DFT results

At the r2SCAN level, TiMn2Co5 [No. 139] shows a ρ × λ (worst axis) of 37.6 ×10⁻¹⁶ Ω m² and a current spin polarization of 55 %.
At the r²SCAN shifted to the HSE06 gap level, Be2SeS [P-4m2] shows a refractive index at 589 nm (E ⊥ c) of 2.36 and a refractive index along the c axis at 589 nm of 2.37.
At the r2SCAN level, CaU2O7 [No. 166] shows a nearest-neighbour U–O distance of 1.98 Å and a nearest-neighbour Ca–O distance of 2.42 Å.
At the r2SCAN level, tantalum oxide phosphate [No. 62] shows a hole effective mass along [010] of 0.95 m₀, a m*_h,∥c of 10 m₀ and a hole effective mass along the a axis of 20 m₀.
At the r2SCAN level, Eu2RhCuIn4 [No. 38] shows a magnetic polarization J of 0.90 T and a spin polarization at the Fermi level of 41 %.
At the r²SCAN+rVV10 level, CsTlRuO4 [No. 82] shows a modulus of the oxygen nuclear quadrupole coupling e²Qq/h of 5.62 MHz and a highest-frequency O NQR line of 1.68 MHz.
At the r²SCAN+rVV10 level, Cs2LiAmI6 [No. 225] shows a m_e* (DOS) of 1.8 m₀, a conduction band effective density of states N_c at room temperature of 5.8e+19 cm⁻³, an energy separation to the next conduction band of the same spin of 3.24 eV, a ΔE from CBM to opposite-spin CBM of 2.88 eV, a m_h* of 1.5 m₀ and a density-of-states mass m_d* for holes of 3.5 m₀.
At the r2SCAN level, Ra3(AsO4)2 [R-3m] shows a m* of holes parallel to the (001) plane of 7.3 m₀ and a m*_h,∥c of 4.1 m₀.